First-principles data

monoclinic Mo$_{2}$SeTe$_{3}$ (space group Pm, monoclinic), ε = +3% along [100], all other strain components zero | vdW-DF2 | density of states within about 0.2 eV of the Fermi energy: 0.361 states/eV per atom | strain energy: 8.340 meV atom⁻¹ | σ$_{uniaxial}$ (tensile > 0): 3.073 GPa
orthorhombic Pt$_{3}$Mo (space group Pmmn, orthorhombic), biaxial ε$_{∥}$ = +1.6%, (100) plane | LDA | density of states within about 0.2 eV of the Fermi energy: 0.747 states/eV per atom | strain energy: 12.51 meV atom⁻¹ | ⟨σ$_{∥}$⟩ (tension positive): 8.111 GPa
tetragonal tantalum(IV) fluoride (space group I4/mmm, tetragonal), under biaxial strain of -3% in the (001) plane, other dimensions fixed | LDA | density of states within about 0.2 eV of the Fermi energy: 0.503 states/eV per atom | strain energy: 33.74 meV atom⁻¹ | ⟨σ$_{∥}$⟩ (tension positive): -15.23 GPa
monoclinic Al$_{3}$Pt (space group P2$_{1}$/m, monoclinic) | OFR2 | density of states within about 0.2 eV of the Fermi energy: 0.313 states/eV per atom
HfTiTe4 (space group P2/m) | LDA | density of states within about 0.2 eV of the Fermi energy: 0.415 states/eV per atom
HfTa3Nb2C3 (space group P3m1) | LDA (remark: doubtful) | density of states within about 0.2 eV of the Fermi energy: 0.511 states/eV per atom
LaIrGeN (space group P4/nmm) | HSE | density of states within about 0.2 eV of the Fermi energy: 0.210 states/eV per atom | G$_{VRH}$: 78.99 GPa | isotropic Young's modulus in the Voigt–Reuss–Hill (VRH) scheme: 203.8 GPa | elastic modulus C$_{11}$: 242.8 GPa | elastic modulus C$_{12}$: 101.5 GPa | elastic modulus C$_{13}$: 113.5 GPa
rhombohedral PbSn$_{6}$Si$_{3}$ (space group R3m, rhombohedral) | HSE12 | density of states within about 0.2 eV of the Fermi energy: 0.066 states/eV per atom